We ran LAK on r²SCAN geometries on a Ga atom (bonded to 5 O; 3.65 Å from the defect) at interstitial H (charge -1; as H on metal; nearest metals In at 1.7 Å, In at 2.0 Å, In at 3.1 Å, In at 3.5 Å and Ga at 3.7 Å) in amorphous oxide with a metal composition of In:Ga:Zn = 10:1:1 (remark: such values missed their lab check; a learned potential made the glass; usually not the lowest form at this charge) and found that its NQCC C_Q for Ga-71 is 20.8 MHz.

When the nitrogen recoil atom in BN (F-43m, cubic) (PKA coordinated by 4 B, 184-atom supercell, 0 K, recoil direction [-0.2 -1 -0.57], 29° from the direction to a bonded neighbor, impact parameter 0.8 Å with the B atom 1.4 Å ahead) is calculated with r²SCAN molecular dynamics, the maximum kinetic energy of any atom other than the PKA at a recoil energy of 11.9 eV is 2.5 eV, the maximum kinetic energy of any atom other than the PKA at a recoil energy of 17.2 eV is 3.8 eV, the maximum kinetic energy of any atom other than the PKA at a recoil energy of 24.8 eV is 5.5 eV, the maximum kinetic energy of any atom other than the PKA at a recoil energy of 29.7 eV is 6.5 eV, the maximum kinetic energy of any atom other than the PKA at a recoil energy of 32.6 eV is 7.1 eV and the maximum kinetic energy of any atom other than the PKA at a recoil energy of 35.7 eV is 7.6 eV.